Calculated properties

1. clean NiSi(010) (Pnma setting, b the shortest axis), surface Ni atom (bonded to 4 Si, and to 2 C of the adsorbate; 0.3 Å above the adsorbate-free surface's top heavy atom) beside intact adsorbed thiophene, adsorbate coverage of 0.89 per nm²: PBEsol ΔSCF on r²SCAN+rVV10 geometries (remark: its lab check passed, but had no case like this; the thin slab distorts; the surface is metastable, as it has a lower form; its calibration, in a metal, may not carry over) E$_B$(Ni 2p3/2) (E$_F$ = 0, calibrated to one experimental line) 853.19 eV
2. NiAl(110) (clean surface), surface Ni atom (bonded to 6 Al and 4 Ni, and to Ti of the adsorbate; 0.1 Å below the adsorbate-free surface's top heavy atom; one of 2 alike) beside intact adsorbed Ti(NMe2)4, adsorbate coverage of 1.08 per nm²: RPBE ΔSCF on r²SCAN+rVV10 geometries (remark: its lab check passed, but had no case like this) E$_B$(Ni 2p3/2) (E$_F$ = 0, calibrated to one experimental line) 852.66 eV, XPS chemical shift of Ni 2p3/2 from the substrate component -0.22 eV